Simulation summary

- ordered Ga$_{0.2}$Al$_{0.8}$As$_{0.4}$Sb$_{0.6}$(010) surface in No. 8, 4.2 Å thick film: r2SCAN+rVV10 (remark: doubtful: it includes the strain energy of another functional's geometry) surface energy 0.66 J/m²
- MgCd$_2$STe$_2$(010) surface in No. 8, 11.0 Å thick film: PBEsol+D3(BJ) (remark: doubtful: it includes the strain energy of another functional's geometry) surface energy 0.58 J/m²
- RbO$_2$F$_2$(010) surface in No. 12, 4.4 Å thick film: GGA-PBEsol surface energy 0.13 J/m²
- Sc$_5$Rh$_6$Ga(001) surface in No. 71, 20.0 Å thick film: MACE-MPA-0 (machine-learned potential) surface energy 1.61 J/m²
- W2RuNi in I4/mmm, (100) surface, 7.6 Å film: MS1 (remark: doubtful: it includes the strain energy of another functional's geometry) surface energy 3.46 J/m²
- SrPdRuGe$_2$(100) surface in No. 119, 6.3 Å thick film: r²SCAN surface energy 1.36 J/m²
- ScAgZn$_2$(110) surface in No. 225, 18.0 Å thick film: OFR2 (remark: doubtful: it includes the strain energy of another functional's geometry) surface energy 1.29 J/m²
- BaLaNi$_2$As$_2$(11$\bar{2}$0) surface in No. 164, 6.2 Å thick film: MACE-MPA-0 (machine-learned potential) surface energy 0.92 J/m²
- LaRhNiSnAs(100) surface in No. 129, 12.8 Å thick film: optPBE-vdW (remark: doubtful: it includes the strain energy of another functional's geometry) surface energy 0.96 J/m²
- MnAu$_2$Ag(100) surface in No. 119, 4.0 Å thick film: PBEsol+SOC (remark: doubtful: it includes the strain energy of another functional's geometry) surface energy 1.36 J/m²
- Co$_2$Pd$_2$Ni$_5$(100) surface in No. 12, 5.1 Å thick film: HSE (remark: doubtful: it includes the strain energy of another functional's geometry) surface energy 1.64 J/m²
- NiAs-type ScTe in P63/mmc, (11-20) surface, 14.1 Å film: r²SCAN surface energy 0.76 J/m²
- SrZnGa(100) surface in No. 44, 9.2 Å thick film: PET-OMat-S (machine-learned potential) surface energy 0.68 J/m²
- RhCo$_2$Ni$_2$Al$_5$(110) surface in No. 123, 4.0 Å thick film: r²SCAN surface energy 2.02 J/m²
- RhSbS(001) surface in No. 198, 9.0 Å thick film: LDA (remark: doubtful: it includes the strain energy of another functional's geometry) surface energy 1.26 J/m²
- TiWN(110) surface in No. 109, 6.0 Å thick film: HSE (remark: doubtful: it includes the strain energy of another functional's geometry) surface energy 3.08 J/m²
- Ag$_8$Cu(0001) surface in No. 162, 13.9 Å thick film: HSE03 (remark: doubtful: it includes the strain energy of another functional's geometry) surface energy 0.78 J/m²
- Sc$_5$SbTe$_4$(001) surface in No. 87, 8.7 Å thick film: HSE (remark: doubtful: it includes the strain energy of another functional's geometry) surface energy 0.38 J/m²
- NbPdSi in Pnma, (010) surface, 5.6 Å film: GGA-PBEsol surface energy 2.59 J/m²
- Au$_3$AgCu$_2$(110) surface in No. 123, 8.0 Å thick film: r2SCAN+SOC (remark: doubtful: it includes the strain energy of another functional's geometry) surface energy 1.25 J/m²
- LaCuIn(10$\bar{1}$0) surface in No. 189, 12.9 Å thick film: MACE-MPA-0 (machine-learned potential) surface energy 0.89 J/m²
- K$_2$VCl$_3$F(010) surface in No. 71, 7.3 Å thick film: GGA-PBEsol (remark: not the ground state) surface energy 0.29 J/m²
- Ir2Co5 in C2/m, (001) surface, 5.6 Å film: GGA-PBEsol surface energy 3.05 J/m²
- Pu3Ga in Pm-3m, (111) surface, 5.1 Å film: r²SCAN (remark: not the ground state; doubtful: it includes the strain energy of another functional's geometry) surface energy 1.12 J/m²
- ordered Hf$_{0.2}$Ti$_{0.8}$C(110) surface in No. 12, 8.8 Å thick film: GGA-PBEsol surface energy 3.84 J/m²
- Hf$_2$Ni$_2$AlSb(010) surface in No. 122, 10.5 Å thick film: r2SCAN+rVV10 surface energy 2.31 J/m²
- MnPt$_6$Ni$_5$(001) surface in No. 10, 19.4 Å thick film: HISS (remark: doubtful: it includes the strain energy of another functional's geometry) surface energy 1.41 J/m²
- In4PAs2Sb in I-42m, (100) surface, 6.1 Å film: r2SCAN+D3(BJ) surface energy 0.85 J/m²
- Ca$_2$Ti$_3$O$_8$(110) surface in No. 12, 15.7 Å thick film: r²SCAN surface energy 0.96 J/m²
- RhAl$_8$(001) surface in No. 139, 7.9 Å thick film: HSEsol (remark: doubtful: it includes the strain energy of another functional's geometry) surface energy 1.23 J/m²
- FePTe(001) surface in No. 14, 13.7 Å thick film: GGA-PBEsol surface energy 1.27 J/m²
- EuPdP(11$\bar{2}$0) surface in No. 194, 4.1 Å thick film: MACE-MPA-0 (machine-learned potential) surface energy 1.10 J/m²